DFT results

Crystal, Space group, Functional, "Speed of sound (shear waves, polycrystal) [km/s]", Elastic Debye temperature θD [K]
Ta2VB6, #166, PET-OMAD-S (machine-learned potential), 4.524, 723.0
ordered Cd0.75Hg0.25S, #215, GGA-PBEsol, 1.748, 200.9
In2AsN, #115, GGA-PBEsol, 2.045, 247.8
Ag2AlGaTe4, #82, PET-OMAD-S (machine-learned potential), 1.713, 184.2
ordered AlAs0.5Sb0.5, #115, PBE+D3(BJ), 2.901, 325.1
HgPb3F8, #221, PET-OMAD-S (machine-learned potential), 1.430, 190.3
ordered AlP0.25As0.75, #160, GGA-PBEsol, 3.473, 409.0
CoIr2Al3, #164, PET-OMAD-S (machine-learned potential), 2.965, 421.7